r2SCAN meta-GGA gives Ru5AuGa6 in Immm a reflectance (450 nm) of 43 %, a reflectance (550 nm) of 46 %, a reflectance (633 nm) of 44 % and a reflectance (650 nm) of 44 %.
r2SCAN meta-GGA gives FePd6Al in Cmmm an elastic constant (C11) of 218 GPa, an elastic constant (C12) of 158 GPa, an elastic constant (C13) of 152 GPa, an elastic constant (C22) of 230 GPa, an elastic constant (C23) of 150 GPa and an elastic constant (C33) of 212 GPa.
r2SCAN meta-GGA gives La2PdPtZn in P21/m a wavelength (dip in reflectance) of 480 nm and a reflectance (dip in reflectance) of 42 %.
r2SCAN meta-GGA predicts that KCa2TcN4 in Pmn21 has an energy above hull of 0.0 meV/atom, a cohesive energy of 4.60 eV/atom and a density of 3.29 g/cm³.
r2SCAN meta-GGA predicts that the Sc-Fe-Al compound Sc$_{4}$FeAl$_{3}$ in P4/mmm has a nearest neighbours (Sc–Fe) of 2.77 Å and a nearest neighbours (Sc–Al) of 2.92 Å.
r2SCAN meta-GGA gives Y5Si4 in Pnma a nearest neighbours (Si–Si) of 2.46 Å and a nearest neighbours (Y–Si) of 2.87 Å.
r2SCAN meta-GGA gives CaAgVO$_{4}$ (calcium silver vanadium oxide) in Pnma a hole mass (along a) of 1.2 m_e, a hole mass (along c) of 1.9 m_e and a hole mass (along b) of 5.3 m_e.
r²SCAN+U predicts that Sr3Mn2O8 in R-3m has an electron mass (in the ab plane) of 2.7 m_e and an electron mass (along c) of 14 m_e.
r2SCAN meta-GGA gives the Sr-Zn-In compound Sr$_{3}$Zn$_{3}$In$_{2}$ in Cmcm an elastic constant (C44) of 19.7 GPa, an elastic constant (C55) of 19.6 GPa and an elastic constant (C66) of 21.6 GPa.
HSE06 hybrid DFT gives Sr2NiHfS5 in Cmc21 a calculated band gap of 1.30 eV.
r2SCAN meta-GGA predicts that the La-Ir-Ag-In compound La$_{2}$IrAgIn in P2$_{1}$/m has a formation energy of -0.60 eV per atom.
r²SCAN+rVV10 gives Sn$_{6}$SbAs$_{2}$Te$_{3}$ in C2/m a mean Bader basin volume (Sn) of 24.2 Å³, a mean Bader basin volume (Sb) of 31.7 Å³, a mean Bader basin volume (As) of 27.1 Å³ and a mean Bader basin volume (Te) of 35.0 Å³.